Calculated properties

substitutional Ni on the Al site at the Σ5(310)[001] symmetric tilt grain boundary of CsCl-type NiAl (areal solute density 1.29 atoms/nm²) was studied in r²SCAN (remark: not checked against measurements), where its segregation energy from the same sort of site in bulk NiAl (negative if bound) (most stable site) equals -0.61 eV.